| Crystal | Symmetry | Theory | Remark | B_0 [GPa] |
|---|---|---|---|---|
| Rb2TeBr2Cl2I2 | C2/m | DFT-r2SCAN | - | 10 |
| Ni6Ag2Co3CuSn4 | Cm | PET-OMat-S (machine-learned potential) | - | 137 |
| Co3Ag | P-6m2 | DFT-PBEsol | - | 191 |
| ZnNbF6 | P312 | DFT-PBEsol | - | 48 |
| Y3ScGa2Se6 | Cm | DFT-r2SCAN | - | 53 |
| Fe3PtNi3 | I4mm | PET-OMat-S (machine-learned potential) | doubtful: it relaxed to a cell whose proportions differ from the given one's by over 8% | 178 |
| Ba4PtP | C2/c | PET-OMAD-S (machine-learned potential) | - | 19 |
| K2MnH6 | Fm-3m | DFT-r2SCAN | - | 17 |
| PtAgO2 | P2/m | MACE-MPA-0 (machine-learned potential) | - | 92 |
| Sc3CoRh2Pt6 | C2/m | DFT-PBEsol | - | 212 |
| Y4Ga2SnGe3 | Cm | MACE-MPA-0 (machine-learned potential) | - | 69 |
| Pt6Cu5Al | Cmmm | EAM (force field) | doubtful: it relaxed to a cell whose proportions differ from the given one's by over 8% | 192 |
| YAgSi | Pnma | PET-MAD-S 1.6 (machine-learned potential) | - | 91 |
| HfTa3C2 | P-3m1 | DFT-HSE06 | - | 241 |
| YScIn2N4 | P21/m | DFT-PBEsol | - | 181 |
| Y3Lu3Ru4Ni2 | I4/mmm | PET-OMat-S (machine-learned potential) | - | 105 |